With rev-vdW-DF2, we obtain for rhombohedral Te₃As₄ (R3̄m) (+1.2% biaxial strain in the (0001) plane) a volume of 26 Å3/atom.
Calculations on hexagonal Nb₂RuAg₃ (P6₃/mmc) with DFT-HSE06 (remark: without LO-TO splitting) yield an ω_max(Γ) of 350 cm-1.
Calculations on AlW5 (C2/m) with DFT-HSE06 yield a calculated electronic band gap of 0.0 eV.
Calculations on cubic As₄GeS₈ (F4̄3m) (at 4.5 GPa) with DFT-r2SCAN yield a median of the optical transition energies of 3.933 eV.